monoclinic indium copper oxide InCuO (space group No. 11) | HSE06 | calculated band gap: 0.0 eV
trigonal B3Ga5N7P (space group No. 156) | HISS | calculated band gap: 0.0 eV
orthorhombic C2N2Se (space group No. 64) | DSH | calculated band gap: 7.1 eV
MgHg2ZnTe4 (space group R3m) | GW (G0W0@r²SCAN) | calculated band gap: 1.0 eV
Hf2RhCu3 (space group P4mm) | r2SCAN | calculated band gap: 0.0 eV
tetragonal CuGe4Se3Te2 (space group No. 107), under 4 GPa pressure | PBEsol | calculated band gap: 0.0 eV
chalcopyrite copper aluminum diselenide (space group No. 122), +1% uniaxial deformation along [001], cell otherwise fixed | vdW-DF3-opt2 | calculated band gap: 0.9 eV; vs measured: unstrained CuAlSe2 (chalcopyrite, I-42d): band gap 2.7 eV (direct)
triclinic ReWCr10 intermetallic (space group No. 2), +3% biaxial (001) strain at constant perpendicular cell length | r2SCAN | calculated band gap: 0.0 eV
zinc-blende SiSn, (111) in-plane biaxial strain of +1.5% | GW (G0W0@r²SCAN) | calculated band gap: 0.7 eV
monoclinic AsS2Sb2 (space group No. 12), (001) in-plane biaxial strain of +2.25% | HSEsol | calculated band gap: 0.5 eV
PS (space group P-3m1) | evGW@r²SCAN (remark: doubtful) | calculated band gap: 0.7 eV
monoclinic SeTeZr (space group No. 11), under 2 GPa pressure | r²SCAN+D3(BJ) | calculated band gap: 0.0 eV
Ca4N2BrI (space group R-3m) | PBEsol+D3(BJ) | calculated band gap: 2.3 eV
orthorhombic magnesium orthotitanate (space group No. 74), -2.4% biaxial (010) strain at constant perpendicular cell length | rSCAN | calculated band gap: 3.8 eV
InB3N2P2 (space group Pmm2), +1.5% biaxial strain in the (010) plane | mBJ | calculated band gap: 0.4 eV
cubic zirconium titanium sulfide Zr3TiS (space group No. 221) | r2SCAN | calculated band gap: 0.0 eV